{"compound": "NiScSi2", "space_group": "Cmcm", "method": "r2SCAN", "density [g/cm³]": 4.51, "energy above competing phases [meV/atom]": -11, "cohesive energy [eV/atom]": 5.27, "states at Fermi level [per eV per atom]": 0.36}
{"compound": "LiBiS2", "space_group": "R-3m", "method": "r2SCAN+rVV10", "volume [Å³/atom]": 21.2}
{"compound": "BaGeO2", "space_group": "R-3m", "method": "r2SCAN", "density [g/cm³]": 4.69, "energy above competing phases [meV/atom]": 301, "cohesive energy [eV/atom]": 4.98}
{"compound": "Si2TiW3", "space_group": "P4mm", "method": "r2SCAN", "net moment [μB/atom]": 0.00}
{"compound": "Al3Nb15Sn2", "space_group": "P4_2/m", "system": "(210) face", "method": "r2SCAN", "surface energy [J/m2]": 2.19}
{"compound": "Nb3MnP4", "space_group": "Pmm2", "method": "r2SCAN+rVV10", "volume [Å³/atom]": 15.1}
{"compound": "Ba2Co6O14Pt3", "space_group": "R-3m", "method": "r2SCAN+U", "density [g/cm³]": 7.66}
{"compound": "B6CeFeMn", "space_group": "Pmmm", "method": "r2SCAN", "shear modulus [GPa]": 194.1, "Young's modulus [GPa]": 446}
{"compound": "Co2HfO6Zn", "space_group": "P2_1", "method": "r2SCAN+U", "density [g/cm³]": 7.50, "energy above competing phases [meV/atom]": 100}
{"compound": "Cu3O3Y", "space_group": "P2/c", "method": "PET-MAD, harmonic, on a structure that the potential relaxed and DFT didn't", "lowest optical phonon at Γ (negative if imaginary) by a learned potential [cm⁻¹]": 11, "highest phonon at Γ without the LO shift by a learned potential [cm⁻¹]": 728, "lowest phonon among the waves that double the cell (negative if imaginary) by a learned potential [cm⁻¹]": 5, "most imaginary phonon (negative, or 0 if there is none) by a learned potential [cm⁻¹]": 0, "top of the phonon spectrum by a learned potential [cm⁻¹]": 728, "mean phonon frequency by a learned potential [cm⁻¹]": 288}
{"compound": "Al2KO6Sb", "space_group": "C2/m", "method": "r2SCAN", "calculated band gap [eV]": 0.22}
{"compound": "S6Si2Zr", "space_group": "P2_1/c", "method": "r2SCAN+rVV10", "volume [Å³/atom]": 23.1}
{"compound": "Y2CoVN4", "space_group": "Pmmm", "method": "r2SCAN", "net moment [μB/atom]": 0.00}
{"compound": "NiS5Zn3", "space_group": "P2_1", "method": "r2SCAN+rVV10", "calculated least direct gap [eV]": 1.19}
{"compound": "Ba3F12In2", "space_group": "P4/mbm", "method": "r2SCAN", "net moment [μB/atom]": 0.00}
{"compound": "Au2SbV", "space_group": "C2/m", "method": "r2SCAN+rVV10", "remark": "the magnetic order is undecided", "largest atomic moment [μB]": 1.98, "magnetisation [T]": 0.00, "size of the spin polarisation at Fermi level [%]": 0.00}